Calculated properties

1. LaP2 in Fm-3m: LDA density of states within about 0.2 eV of the Fermi level 0.957 states/eV per atom, mean Fermi velocity 5.653 10⁵ m/s
2. Mo3Au2 in I4/mmm, lattice parameters set to Nb3Au2 values: r2SCAN+SOC density of states within about 0.2 eV of the Fermi level 0.627 states/eV per atom
3. epsilon1-Cu3Ge in Pmmn, +2% uniaxial strain along [100]: optB88-vdW density of states within about 0.2 eV of the Fermi level 0.261 states/eV per atom
4. Fe2Mn3Pt in P-3m1, -3.6% (0001) biaxial strain: PBEsol density of states within about 0.2 eV of the Fermi level 0.904 states/eV per atom, spin polarisation near the Fermi level 66.10 %, largest spin moment on one atom 2.503 μB, mean in-plane stress, positive in tension -18.79 GPa